Relaxed structures from a DFT study of N on O's site next to N on O's site in ZrO2 (P21/c); on the O site with 3 Zr at a mean 2.09 Å and the O site with 3 Zr at a mean 2.09 Å

They can include metastable forms, forms that only their symmetry keeps from distorting, and reference structures, such as a clean host or a free molecule. Many lattices were held, and may come from another functional. Learned potentials proposed many of the starting structures, and made any amorphous part.

A supercell with the defect (2 N, 94 O and 48 Zr atoms, charge +3, net moment 1 μB), relaxed in HSE06:
144
Lattice="-4.2917 -10.4497 -5.2508 4.2917 -10.4497 5.2508 -11.1685 5.2249 5.2802" pbc="T T T"
Zr -3.373 -10.209 -3.718
O -4.95 -9.105 -2.763
O -4.476 -11.798 -2.499
O -4.488 -6.566 -2.505
O -2.622 -9.543 -1.851
O -2.594 -4.188 -1.855
O -2.635 -14.839 -1.785
O -7.779 -9.578 -1.821
Zr -6.053 -10.656 -1.52
Zr -6.094 -5.489 -1.536
Zr -3.805 -13.288 -1.066
Zr -8.975 -8.066 -1.08
Zr -3.807 -8.041 -1.09
O -2.063 -17.555 -0.885
O -7.232 -12.153 -0.792
O -2.097 -12.182 -0.803
O -7.256 -6.968 -0.794
O -12.422 -6.946 -0.764
O -2.103 -6.906 -0.767
O -0.163 -19.631 -0.142
O -5.377 -14.424 -0.094
O -0.222 -14.397 -0.122
O -10.544 -9.177 -0.089
O -5.354 -9.176 -0.117
O -0.229 -9.193 -0.13
O -5.404 -3.983 -0.125
O -10.551 -3.948 -0.095
O -0.255 -3.95 -0.093
O -4.904 -11.715 0.129
O -10.082 -6.493 0.138
O -4.924 -6.493 0.124
O -3.017 -3.42 0.692
O -3.07 -13.936 0.829
O -8.195 -8.739 0.804
O -3.007 -8.726 0.798
O -13.348 -3.478 0.838
O -8.216 -3.51 0.801
Zr -1.327 -18.073 1.104
Zr -1.364 -12.86 1.085
Zr -6.465 -12.817 1.113
Zr -11.634 -7.624 1.125
Zr -6.49 -7.613 1.113
Zr -1.321 -7.603 1.108
Zr -11.633 -2.378 1.146
Zr -6.534 -2.382 1.129
Zr -1.288 -2.466 1.227
Zr 0.874 -10.317 1.387
Zr 0.911 -15.436 1.521
Zr -9.384 -10.228 1.543
Zr -4.226 -10.216 1.528
Zr -9.401 -5.005 1.545
Zr -4.239 -4.998 1.52
Zr 0.93 -5.034 1.545
Zr -4.264 -15.449 1.562
Zr -4.264 0.206 1.564
O -2.526 -16.562 1.793
O -2.497 -11.306 1.823
O -12.863 -6.121 1.841
O -2.524 -6.091 1.824
O -2.516 -0.912 1.799
O -7.681 -11.353 1.861
O -7.691 -6.128 1.857
O -7.7 -0.895 1.864
O -0.697 -14.36 2.511
O -5.823 -14.316 2.533
O -10.97 -9.128 2.537
O -5.789 -9.089 2.521
O -10.964 -3.88 2.534
O -5.799 -3.868 2.495
O -0.647 -3.874 2.545
O -5.825 1.335 2.541
O -0.4 -9.126 2.559
O -0.206 -11.835 2.709
O -5.333 -6.539 2.745
O -5.358 -17.02 2.763
O -10.5 -11.803 2.76
O -5.334 -11.771 2.76
O -10.524 -6.577 2.753
O -0.238 -6.554 2.775
O -10.525 -1.338 2.79
O -5.357 -1.327 2.76
O -8.663 -14.793 3.441
O -3.496 -14.797 3.43
O -8.611 -9.533 3.427
O -3.44 -9.519 3.421
O -8.636 -4.315 3.446
O -3.455 -4.277 3.37
O -8.638 0.867 3.458
Zr -12.064 -10.68 3.747
Zr -1.788 -10.678 3.739
Zr -6.896 -10.648 3.735
Zr -12.092 -5.447 3.714
Zr -6.917 -5.424 3.731
Zr -1.803 -5.431 3.744
Zr -6.922 -15.89 3.761
Zr -12.091 -0.197 3.758
Zr -6.916 -0.223 3.758
Zr 0.303 -13.348 4.132
Zr -4.664 -2.802 4.144
Zr -4.692 -13.283 4.164
Zr -9.763 -13.223 4.185
N 1.507 -10.196 4.179
Zr -9.819 -8.07 4.155
Zr -4.673 -8.037 4.158
Zr -9.835 -2.828 4.176
Zr -9.793 2.334 4.192
Zr 0.39 -7.955 4.263
N 1.729 -11.324 4.421
O -2.968 -12.171 4.451
O -8.099 -12.133 4.501
O -8.148 -6.882 4.527
O -2.968 -6.922 4.482
O -8.123 -1.733 4.495
O -6.215 -3.936 5.124
O -6.251 -9.151 5.151
O -1.124 -9.184 5.164
O -11.076 3.907 5.334
O -10.956 -11.701 5.391
O -5.779 -11.703 5.398
O -0.68 -11.74 5.382
O -10.944 -6.497 5.359
O -5.783 -6.479 5.368
O -0.625 -6.52 5.381
O -10.929 -1.277 5.421
O -5.779 -1.264 5.38
O -3.871 -3.5 6.023
O -9.058 -8.715 6.055
O -3.927 -8.723 6.072
O 1.203 -8.68 6.11
O -9.06 -3.558 6.15
O -9.083 1.716 6.094
Zr -7.344 -7.622 6.347
Zr -2.221 -7.641 6.392
Zr -7.344 -2.383 6.35
Zr -5.016 -4.988 6.72
Zr -5.115 -10.227 6.798
O -8.565 -11.323 7.134
O -3.359 -6.096 7.088
O -8.533 -0.889 7.097
O -8.533 -6.089 7.262
O -6.639 -3.886 7.744
O -6.675 -9.098 7.79
O -6.093 -6.6 7.978
Zr -7.403 -5.39 8.908
